| crystal | system | method | remark | bond dissociation energy D_0 [eV] |
|---|---|---|---|---|
| gas-phase dissociation ZrCpF2 → ZrCpF + F | - | ωB97M-V//ωB97X-D3(BJ) | not checked against measurements | 6.75 |
| removal of PF3 from gaseous IrH(PF3)3 to leave IrH(PF3)2 | - | B2GP-PLYP-D3(BJ)//ωB97X-D3(BJ) | not checked against measurements | 2.31 |
| gas-phase dissociation MgMe(OH) → MgMe + OH | - | ωB97M-V//ωB97X-D3(BJ) | not checked against measurements | 4.77 |
| gas-phase dissociation SiMe(OMe) → SiMe + OCH3 | - | B2GP-PLYP-D3(BJ)//ωB97X-D3(BJ) | not checked against measurements | 4.71 |
| gas-phase dissociation SeMe(NCO) → SeMe + NCO | - | CCSD(T)//ωB97X-D3(BJ) | not checked against measurements | 2.62 |
| gas-phase dissociation SiMe3(dmp) → SiMe2(dmp) + CH3 | dmp: 3-dimethylaminopropyl | ωB97M-V//ωB97X-D3(BJ) | not checked against measurements | 3.99 |
| BBr + F channel of gas-phase BFBr dissociation | - | ωB97M-V//ωB97X-D3(BJ) | not checked against measurements | 5.41 |
| Ru(NH2) + F channel of gas-phase RuF(NH2) dissociation | - | r2SCAN-D4//ωB97X-D3(BJ) | not checked against measurements | 5.17 |
| the gas-phase dissociation TiBr2 → TiBr + Br | - | CCSD(T)//ωB97X-D3(BJ) | not checked against measurements | 4.50 |
| the gas-phase dissociation PtMe2(cod) → PtMe2 + cod | cod: 1,5-cyclooctadiene | B2GP-PLYP-D3(BJ)//ωB97X-D3(BJ) | not checked against measurements | 2.69 |
| CuH + H channel of gas-phase CuH2 dissociation | - | PBE0-D3(BJ)//ωB97X-D3(BJ) | not checked against measurements; the double hybrid and the other functionals disagree | 1.32 |
| HfF3(OH2) + F channel of gas-phase HfF4(OH2) dissociation | - | PBE0-D3(BJ)//ωB97X-D3(BJ) | not checked against measurements | 6.82 |
| the gas-phase dissociation AlMe2(CF3) → AlMe2 + CF3 | - | r2SCAN-D4//ωB97X-D3(BJ) | not checked against measurements | 3.26 |
| the gas-phase dissociation SiCl(OH)3 → Si(OH)3 + Cl | - | B2GP-PLYP-D3(BJ)//ωB97X-D3(BJ) | not checked against measurements | 5.00 |
| TaCl + F channel of gas-phase TaFCl dissociation | - | PBE0-D3(BJ)//ωB97X-D3(BJ) | not checked against measurements; includes a large, rough spin-orbit shift; a ground state's spin is unsure | 6.72 |
| SnCl2Br + Br channel of gas-phase SnCl2Br2 dissociation | - | r2SCAN-D4//ωB97X-D3(BJ) | not checked against measurements | 2.94 |